{"compound": "Zn2Al2Se5", "space_group": "Cc", "system": "As on Se's site", "method": "the study of a defect (r²SCAN, along one configuration coordinate)", "defect emission linewidth (FWHM) at room temperature [eV]": 0.43, "Huang–Rhys parameter S of the defect center": 22.0}
{"compound": "As₂S₁₅", "space_group": "C2/c", "system": "As_S", "method": "the study of a defect (r²SCAN+rVV10, along one configuration coordinate)", "defect emission linewidth (FWHM) at room temperature [eV]": 0.25, "Huang–Rhys parameter S of the defect center": 7.3}